Q: What does TASK give for a vacancy on an O site with F incorporated, near the interface of Al<sub>2</sub>O<sub>3</sub> on In<sub>0.5</sub>Ga<sub>0.5</sub>As(001) with As termination (1.8 Å into the amorphous Al2O3 from interface 1, the upper As-terminated (001) face of In0.5Ga0.5As against Al2O3) (remark: one site in one model; shallow levels aren't counted)?
A: The stable defect charge at E<sub>F</sub> − E<sub>V</sub> = 0, with E<sub>V</sub> that of In<sub>0.5</sub>Ga<sub>0.5</sub>As is 1 e and the stable charge state at the CBM of In<sub>0.5</sub>Ga<sub>0.5</sub>As is -1 e.